Calculated properties

Q: What does PET-OMat-S (machine-learned potential) give for Si2As2O in #36 ((100) biaxial strain, ε = -1.5%)?
A: The energy relative to the unstrained cell is 1.237 meV/atom and the mean in-plane stress, positive in tension is -0.731 GPa.

Q: What does MACE-MPA-0 (machine-learned potential) give for SnPbZn2 in #6 (biaxially strained by +2% in the (001) plane, cell otherwise fixed) (remark: doubtful)?
A: The energy relative to the unstrained cell is 4.781 meV/atom and the mean in-plane stress, positive in tension is 1.570 GPa.

Task: estimate the PET-OMat-S (machine-learned potential) result for Sn2ZnNa6 in #12 ((010) biaxial strain, ε = +2.4%).
Answer: energy relative to the unstrained cell 3.352 meV/atom and mean in-plane stress, positive in tension 0.753 GPa

Task: estimate the GFN1-xTB (tight binding) result for Si2GeSn in P3m1 (+0.8% uniaxial strain along [11-20]).
Answer: energy relative to the unstrained cell 0.332 meV/atom and uniaxial stress, positive in tension 0.575 GPa

Q: What does DFT (r2SCAN) give for ordered Ge0.9Si0.1 in #119 ((001) biaxial strain, ε = -1.2%)?
A: The energy relative to the unstrained cell is 3.273 meV/atom and the mean in-plane stress, positive in tension is -1.218 GPa.

Task: estimate the DFT (r2SCAN) result for Ga4Pt4YLa in #99 ((001) biaxial strain, ε = +1%).
Answer: energy relative to the unstrained cell 0.667 meV/atom and mean in-plane stress, positive in tension 0.615 GPa

Task: estimate the PET-MAD-S 1.6 (machine-learned potential) result for B2CS in R3m (+2.4% biaxial strain in the (11-20) plane).
Answer: energy relative to the unstrained cell 12.70 meV/atom and mean in-plane stress, positive in tension 8.750 GPa

Task: estimate the PET-OMat-S (machine-learned potential) result for a 2D sheet of ordered TiTe1.5S0.5 (isotropic in-plane strain of +3%).
Answer: energy relative to the unstrained cell 14.80 meV/atom and mean in-plane stress, positive in tension 1.966 N/m

Q: What does MACE-MPA-0 (machine-learned potential) give for cubic Laves phase Ir2Y ((001) biaxial strain, ε = -0.5%)?
A: The energy relative to the unstrained cell is 0.770 meV/atom and the mean in-plane stress, positive in tension is -1.370 GPa.

Task: estimate the EAM (force field) result for Cu7Ni in #12 ((001) biaxial strain, ε = +1.2%).
Answer: energy relative to the unstrained cell 2.807 meV/atom and mean in-plane stress, positive in tension 3.148 GPa

Task: estimate the PET-OMAD-S (machine-learned potential) result for Li8HfO6 in R-3 (+3.6% biaxial strain in the (0001) plane, other dimensions held).
Answer: energy relative to the unstrained cell 15.29 meV/atom and mean in-plane stress, positive in tension 7.164 GPa

Q: What does DFT (PBE) give for AgCd2CCl in P4/mmm (+0.75% shear strain between [100] and [001])?
A: The energy relative to the unstrained cell is 0.057 meV/atom and the shear stress is 0.128 GPa.

Q: What does PET-OMAD-S (machine-learned potential) give for AlGaPAs in #160 ((11-20) biaxial strain, ε = +0.5%)?
A: The energy relative to the unstrained cell is 0.537 meV/atom and the mean in-plane stress, positive in tension is 0.768 GPa.

Task: estimate the DFT (PBE) result for a sheet of P (+0.8% biaxial strain in its plane).
Answer: energy relative to the unstrained cell 1.141 meV/atom and mean in-plane stress, positive in tension 0.622 N/m

Task: estimate the PET-OMat-S+D3(BJ) (machine-learned potential) result for HfZr2TiO8 in Pm (-2.25% biaxial strain in the (100) plane).
Answer: energy relative to the unstrained cell 13.28 meV/atom and mean in-plane stress, positive in tension -8.708 GPa

Task: estimate the DFT (PBE) result for Ga2Cd3O6 in #160 (+1.5% axial strain in the [11-20] direction).
Answer: energy relative to the unstrained cell 0.263 meV/atom and uniaxial stress, positive in tension 0.387 GPa

Q: What does PET-OMat-S (machine-learned potential) give for Co8MoNbTa2 in #156 (+0.8% axial strain in the [0001] direction)?
A: The energy relative to the unstrained cell is 0.700 meV/atom and the uniaxial stress, positive in tension is 2.178 GPa.

Q: What does DFT (PBEsol) give for MgZn3O4 in P3m1 (-1% biaxial strain in the (0001) plane)?
A: The energy relative to the unstrained cell is 1.837 meV/atom and the mean in-plane stress, positive in tension is -2.056 GPa.

Task: estimate the MACE-MPA-0 (machine-learned potential) result for MoReO6 in #129 ((001) biaxial strain, ε = -3%).
Answer: energy relative to the unstrained cell 28.59 meV/atom and mean in-plane stress, positive in tension -8.369 GPa

Task: estimate the optB88-vdW result for InGa3Se2S2 in P3m1 (-2.25% biaxial strain in the (0001) plane).
Answer: energy relative to the unstrained cell 8.546 meV/atom and mean in-plane stress, positive in tension -2.473 GPa

Q: What does GFN1-xTB (tight binding) give for a 2D sheet of ZrS2 (isotropic in-plane strain of -1.5%)?
A: The energy relative to the unstrained cell is 3.886 meV/atom and the mean in-plane stress, positive in tension is -1.034 N/m.

Task: estimate the PET-MAD-S 1.6 (machine-learned potential) result for ordered In0.5Ga0.5Te in #23 (biaxially strained by +2.4% in the (001) plane, cell otherwise fixed).
Answer: energy relative to the unstrained cell 6.150 meV/atom and mean in-plane stress, positive in tension 1.265 GPa

Task: estimate the PET-OMat-S (machine-learned potential) result for ordered Si0.5Ge0.5 in #166 (+2% axial strain in the [11-20] direction).
Answer: energy relative to the unstrained cell 3.467 meV/atom and uniaxial stress, positive in tension 2.521 GPa

Q: What does DFT (PBE) give for ordered Sc0.8In0.2N in #166 (biaxially strained by +1.6% in the (0001) plane, cell otherwise fixed) (remark: doubtful)?
A: The energy relative to the unstrained cell is 8.625 meV/atom.